DFT results

crystal	case	method	remark	stable charge with the Fermi level at the VBM of amorphous InGa3Zn2O8 [e]	stable charge with the Fermi level at the CBM of amorphous InGa3Zn2O8 [e]
N substituting for O near the a-HfO2/a-InGa3Zn2O8 interface	5.5 Å into the amorphous HfO2 from interface 1, at a site bonded to 4 Hf	r²SCAN	one site in one model; shallow levels aren't counted; includes a wider rearrangement of the stack; a more oxidized form may be more stable	5	2
La substituting for Al near the a-Al2O3/a-InGa3Zn2O8 interface	0.4 Å into the amorphous InGa3Zn2O8 from interface 1, at a site bonded to 5 O	HSE06	one site in one model; shallow levels aren't counted; includes a wider rearrangement of the stack	2	0.00